{"formula": "CsBaPuBr6", "sg": "P-31c", "xc": "r2SCAN+U", "field gradient Vzz (Cs) [×10²¹ V/m²]": 0.47, "field gradient's asymmetry (Cs)": 0.79, "quadrupole coupling size (Cs) [MHz]": 0.039, "highest NQR line (Cs) [MHz]": 0.008, "field gradient Vzz (Ba) [×10²¹ V/m²]": 4.12, "field gradient's asymmetry (Ba)": 0.16}
{"formula": "CaRhSb", "sg": "Pnma", "xc": "r2SCAN", "field gradient Vzz (Sb) [×10²¹ V/m²]": 10.7, "field gradient's asymmetry (Sb)": 0.09, "quadrupole coupling size (Sb) [MHz]": 141, "highest NQR line (Sb) [MHz]": 42.1}